Calculated properties

tetragonal Ga1 Mg4 Sn3 [P4/mmm], neutral Sn(i) center, 32-site supercell / r2SCAN / greatest distance moved by any host atom 3.222 angstrom
rhombohedral Al4 Cd1 P4 Se1 [R3m], neutral Al(i) center, 40-site supercell / r2SCAN / greatest distance moved by any host atom 0.278 angstrom
cubic Ca6 Nb1 O8 [Fm-3m], neutral Va(O) center (5-fold site), 30-site supercell / r2SCAN / greatest distance moved by any host atom 0.111 angstrom
K3ZrTa2O9 [P-3m1], neutral O interstitial, 45-atom cell / r2SCAN / greatest distance moved by any host atom 0.660 angstrom
tetragonal Ag1 Au4 Mg2 Zn1 [P4/mmm], neutral N(i) center, 32-site supercell / r2SCAN / greatest distance moved by any host atom 0.352 angstrom
rhombohedral Cu3 K1 Na2 P2 [R-3m], neutral H(i) center, 32-site supercell / r2SCAN / greatest distance moved by any host atom 0.086 angstrom
cubic Au1 Ca2 Pt1 [Fm-3m], neutral N(i) center, 32-site supercell / r2SCAN / greatest distance moved by any host atom 0.470 angstrom
tetragonal Au1 In1 Pd2 [P4/mmm], neutral H(i) center, 32-site supercell / r2SCAN / greatest distance moved by any host atom 0.073 angstrom
Hf2ZrSnSe8 [P2/m], neutral Li interstitial, 24-atom cell / rVV10 / greatest distance moved by any host atom 0.288 angstrom
monoclinic Cu1 S3 Sc1 Sn1 [P2_1/m], neutral He(i) center, 36-site supercell / r2SCAN / greatest distance moved by any host atom 1.210 angstrom
monoclinic Ag2 Al7 La2 Sr1 [C2/m], neutral H(i) center, 36-site supercell / r2SCAN / greatest distance moved by any host atom 0.095 angstrom
monoclinic C1 Ge2 Si3 [Cm], neutral Va(Si) center (site 3 of 3), 36-site supercell / r2SCAN / greatest distance moved by any host atom 0.366 angstrom